Calculated properties

When a (110)-oriented surface of ZrAu₂Al in Fm-3m (9.3 Å film) is calculated with HSEsol, the work function is 4.63 eV.